With revTPSS, we obtain for the Sc-Ru-Ir compound Sc4Ru3Ir in #229 (remark: doubtful: it includes the strain energy of another functional's geometry) a heat of formation of -0.63 eV atom⁻¹. With r2SCAN+D3(BJ), we obtain for the Ti-Pd-Al compound Ti2PdAl3 in #166 an electronic DOS in a window of about ±0.2 eV centered on the Fermi energy of 0.483 states/eV per atom, a spin polarisation in the vicinity of the Fermi level of -10.06 % and a maximum atom-resolved spin moment of 0.967 μ_B. Calculations on TiPtCu4 in F-43m (+4.5% shear strain between [110] and [001]) with HSE06 yield an electronic DOS in a window of about ±0.2 eV centered on the Fermi energy of 0.189 states/eV per atom, a strain energy of 3.926 meV per atom and a shear component of the stress tensor of 2.530 GPa. Calculations on TaNb2Ti2N5 in P3m1 with BEEF-vdW yield a computed VBM–CBM gap of 0.00 eV. Calculations on the beryllium cadmium zinc telluride BeCd2Zn2Te5 in #160 with HISS yield a CBM effective mass of 0.14 m_e. With HISS, we obtain for molybdenum diphosphide (MoP2) in #12 a lowest optical-branch frequency at the BZ center (negative for an imaginary mode) of 198.3 cm⁻¹. With rev-vdW-DF2, we obtain for Rb3TaSe2Po2 in #42 a directionally averaged hole effective mass (harmonic mean) of 0.789 m_e. With r²SCAN, we obtain for V3C2N in Immm (+1% biaxial strain in the (001) plane) (remark: without LO-TO splitting) an ω_max(Γ) of 688 cm⁻¹.